| crystal | space group | method | remark | result |
|---|---|---|---|---|
| orthorhombic Sr₂PdO₃(001) on a cubic Ge(111) substrate | - | r2SCAN+rVV10 | - | interfacial work of separation 1.03 J/m2; minimum distance across the interface d_min 1.86 Å; interfacial dipole shift -2.49 eV |
| bilayer with SnSe₂ on top of BiITe | - | r2SCAN+rVV10 | - | binding energy Eb 12.2 meV/Å^2; vdW gap width 3.58 Å; dipole-induced potential step at the interface 0.0866 eV |
| cubic Ca₃PN(110) on a trigonal SiO₂(011̄1) substrate | - | r2SCAN+rVV10 | - | interfacial work of separation 2.14 J/m2; minimum distance across the interface d_min 1.65 Å; interfacial dipole shift -2.39 eV |
| MoAlGe | P3₂12 | r²SCAN | - | volume per atom 14.9 Å³/atom |
| Si0.75Ge0.25/Ge on Si(001) | - | HSE06 + spin-orbit coupling | - | band offset CBM(Ge) − CBM(Si₀.₇₅Ge₀.₂₅) 0.316 eV; band offset VBM(Si₀.₇₅Ge₀.₂₅) − VBM(Ge) -0.796 eV; calculated bandgap of Si₀.₇₅Ge₀.₂₅ 0.935 eV; calculated bandgap of Ge 0.455 eV |
| cubic Cu(100) on a cubic LaPt₂(100) substrate | - | r2SCAN+rVV10 | - | interfacial work of separation 2.94 J/m2; minimum distance across the interface d_min 2.52 Å; ΔΦ (Cu relative to LaPt₂) 0.623 eV |
| cubic Al(111) on a hexagonal Hf₂S(0001) substrate | - | r2SCAN+rVV10 | - | interfacial work of separation 3.36 J/m2; minimum distance across the interface d_min 2.74 Å; ΔΦ (Al relative to Hf₂S) -0.378 eV |
| hexagonal AuSn(101̄1) on a cubic PbTe(100) substrate | - | r2SCAN+rVV10 | this method failed a lab check: work of separation | interfacial work of separation 0.886 J/m2 |